First-principles data

crystal; symmetry; case; theory; remark; result
ordered GeS0.5Se0.5; Amm2, #38; -; rVV10; doubtful; hole mass (harmonic mean over directions) 0.172 m_e
BeCdNCl; P3m1, #156; under 20 GPa; LDA; -; volume 13.2 Å³ per atom
Ni2NH; P-4m2, #115; under 4 GPa; PBE; doubtful; density of states within about 0.2 eV of the Fermi level 0.300 states/eV per atom
ScBiRu2O6; R3, #146; -; PBE; -; net moment 0.20 μB per atom